Calculated properties

Q: What does optB88-vdW give for a (001) slab of IrPdSi₂ (#11) (film 12.1 angstroms in thickness) (remark: doubtful: it includes the strain energy of another functional's geometry)?
A: The surface formation energy is 2.1 J/m2.

Task: estimate the DFT (PBEsol) result for a substitutional iodine impurity at the tellurium site (ITe) (next to 2 In, 1 La and 3 Sr) in Sr₂LaInTe₄ (#10) (1 of 16 replaced) (remark: doubtful).
Answer: net spin magnetisation per cell 0.316 μB and highest spin moment of any atom 0.026 μB

Task: estimate the DFT (PBEsol) result for a slab model of the (101̄0) surface of CoAuSn₄ (film thickness ~8 Å, {211}-oriented with respect to the parent cubic axes, Sb in place of the outermost Sn) (remark: doubtful: a label or description may not fit the structure that was computed).
Answer: density of states within about 0.2 eV of the Fermi energy 0.554 states/eV per atom

Task: estimate the DFT (PBEsol) result for Mg5Rh4Pd (P4/mmm).
Answer: density of states within about 0.2 eV of the Fermi energy 0.516 states/eV per atom, G_Hill 60.98 GPa, Young's modulus (Voigt–Reuss–Hill average) 157.2 GPa, second-order elastic constant C11 181.0 GPa, second-order elastic constant C12 96.53 GPa and second-order elastic constant C13 96.08 GPa

Q: What does HSE06 hybrid DFT give for a (111) slab of Sc₂Rh₆B (#225) (film 18.3 angstroms in thickness)?
A: The density of states within about 0.2 eV of the Fermi energy is 0.547 states/eV per atom.

Task: estimate the DFT (PBEsol) result for a (101) slab of NbPd (#123) (film 13.8 angstroms in thickness).
Answer: density of states within about 0.2 eV of the Fermi energy 0.915 states/eV per atom

Task: estimate the HSE06 hybrid DFT result for a (110) slab of Y₂CuTe (#63) (film 7.9 angstroms in thickness) (remark: doubtful: it includes the strain energy of another functional's geometry).
Answer: surface formation energy 1.1 J/m2

Q: What does BEEF-vdW give for Pt2Co3Ni2Al7 (P2/m) (remark: doubtful)?
A: The average volume per atom is 13 Å³/atom.

Q: What does SevenNet-l3i5 (machine-learned potential) give for HfWTi₂O₈ (#65)?
A: The average volume per atom is 12 Å³/atom.

Q: What does r2SCAN+SOC give for a neutral silicon-on-gallium antisite (SiGa) in Y₂GaSi₂ (#127) (periodic cell with 30 atoms)?
A: The density of states within about 0.4 eV of the Fermi energy is 0.348 states/eV per atom.

Q: What does vdW-DF-cx give for the neutral barium vacancy (VBa) (site 3 of 3) in KBa₃Nb₄O₁₂ (#123) (supercell size: 40 atoms, reference: pure elements) (remark: doubtful: it includes the strain energy of another functional's geometry)?
A: The E_form is 4.6 eV.

Task: estimate the r2SCAN+SOC result for a substitutional lutetium impurity at the scandium site (LuSc) in Sc₃RuAl₃Sn₂ (#189) (1 of 9 replaced) (remark: doubtful: it includes the strain energy of another functional's geometry).
Answer: substitutional energy 0.0 eV

Q: What does BEEF-vdW give for BaSr₂Ag₃O₆ (#12)?
A: The average volume per atom is 16 Å³/atom.

Q: What does DFT (PBEsol) give for a (100) slab of Y₂Rh₂Zn (#15) (film 9.5 angstroms in thickness)?
A: The computed VBM–CBM gap is 0.0 eV.

Task: estimate the WC result for a substitutional sodium impurity at the lithium site (NaLi) in LiRuO₃ (#167) (1 of 8 replaced) (remark: doubtful: a missing or small moment may come from starting with too little spin, or none).
Answer: density of states within about 0.4 eV of the Fermi energy 0.623 states/eV per atom

Task: estimate the TASK result for Mg₄ZrZn₅ (#123).
Answer: computed VBM–CBM gap 0.0 eV

Task: estimate the DFT (PBEsol) result for a (112̄0) slab of SrMgZn₂ (#166) (film 9.2 angstroms in thickness).
Answer: work function φ 3.4 eV

Task: estimate the r2SCAN meta-GGA result for a (100) slab of SrLa₄Se₅ (#139) (film 8.5 angstroms in thickness).
Answer: work function φ 2.2 eV

Task: estimate the DFT (PBEsol) result for a substitutional antimony impurity at the tungsten site (SbW) in BaWO₄ (barium tungstate) (#15) (1 of 4 replaced) (remark: doubtful: it relaxed to a cell whose proportions differ from the given one's by over 8%).
Answer: net spin magnetisation per cell 1 μB and highest spin moment of any atom 0.148 μB

Q: What does DFT-LDA give for a substitutional selenium impurity at the sulfur site (SeS) (site 1 of 3) in wurtzite-stannite Cu₂CdSiS₄ (1 of 16 replaced)?
A: The computed largest gap near E_F is 0.906 eV and the computed ε(lowest unoccupied) − ε(highest occupied) is 0.906 eV.
As measured, undoped Cu2CdSiS4 (orthorhombic, Pmn21) has a band gap of 2.45 eV.

Q: What does r2SCAN+SOC give for a (112̄0) slab of SrMgZn₂Ge₂ (#164) (film 6.4 angstroms in thickness)?
A: The work function φ is 4.1 eV.

Task: estimate the DFT (PBEsol) result for a substitutional iron impurity at the indium site (FeIn) (4-fold site) in In₃S₄ (#141) (1 of 12 replaced).
Answer: substitutional energy 0.1 eV

Task: estimate the HSE06 hybrid DFT result for a (100) slab of ordered In₀.₆Ga₀.₄P₀.₂Sb₀.₈ (#44) (film 4.4 angstroms in thickness).
Answer: computed minimum direct band gap 1.334 eV

Q: What does PET-OMat-S (machine-learned potential) give for a (111) slab of Mn₈N (#225) (film 16.5 angstroms in thickness)?
A: The surface formation energy is 2.6 J/m2.

Task: estimate the r2SCAN+D3(BJ) result for SnPtTa4S12 (P-1).
Answer: density of states within about 0.4 eV of the Fermi energy 0.196 states/eV per atom and energy relative to the composition-weighted average of PtTa₂S₆ and SnTa₂S₆ in their C2/m forms 15.46 meV atom⁻¹

Q: What does DFT-LDA give for a substitutional gold impurity at the cadmium site (AuCd) (site 1 of 3) in ordered Cd₀.₇₅Zn₀.₂₅S₀.₂₅Se₀.₇₅ (#6) (1 of 12 replaced) (remark: doubtful: it includes the strain energy of another functional's geometry)?
A: The substitutional energy is 2.2 eV.

Task: estimate the HSE06 hybrid DFT result for a substitutional oxygen impurity at the nitrogen site (ON) in fluorite-type uranium dinitride (1 of 32 replaced) (remark: doubtful).
Answer: net spin magnetisation per cell 0.000 μB and highest spin moment of any atom 0.000 μB

Task: estimate the BEEF-vdW result for a (001) film of GeTe2 (about 12 Å thick).
Answer: computed VBM–CBM gap 0.3 eV

Task: estimate the WC result for a (010) slab of SnPtS₂Te₂ (#44) (film 7.8 angstroms in thickness).
Answer: ionization potential 5.1 eV

Task: estimate the r2SCAN meta-GGA result for SnHgS₂ (#156).
Answer: cell length a 3.656 Å and unit-cell parameter c 9.701 Å

Task: estimate the TPSSh result for C₃Sn₃Si₂ (#8).
Answer: computed VBM–CBM gap 0.7 eV

Q: What does DFT (PBEsol) give for a slab model of the (001) surface of TbScGe (thickness ≈ 8 Å, Lu substituted for the outermost Tb)?
A: The work function φ is 2.8 eV.